{"formula": "monoclinic NbMo₄PtAl₂", "sg": "Pm", "xc": "mBEEF", "density of electronic states g(E) within roughly 0.2 eV on either side of the Fermi level [states/eV per atom]": 0.597}